Computed values

[vdW-DF] ordered Mg0.75Cd0.125Zn0.125O in #12, +0.75% [100] uniaxial strain: effective mass of electrons = 0.33 m_e
[DFT-PBE] SrI2 (strontium diiodide) in #225, (001)-plane biaxial strain: -1.5% (remark: doubtful): effective mass of electrons = 0.53 m_e
[DFT (LDA)] Cs2NaFeF6 in #225 (remark: doubtful): effective mass of electrons = 7.59 m_e
[DFT-PBE] TiO2 (titanium(IV) oxide) in #227, (001)-plane biaxial strain: -1.2%: effective mass of electrons = 0.94 m_e [experiment: unstrained TiO2 (anatase, I41/amd): electron mass = 1 m_e (single crystal)]
[DFT (LDA)] Na2SnO3 (disodium tin trioxide) in #63: effective mass of electrons = 0.38 m_e
[optB88-vdW] ordered Ba0.5Sr0.5ZrO3 in #123, at p = 4.5 GPa: effective mass of electrons = 0.50 m_e
[PBE+U] ordered ZnS0.5Se0.5 in #156, (0001) biaxial strain, ε∥ = +1%, ε⊥ = 0: effective mass of electrons = 0.15 m_e
[DFT-PBE] SnAl2HfO6 in #123: effective mass of electrons = 0.49 m_e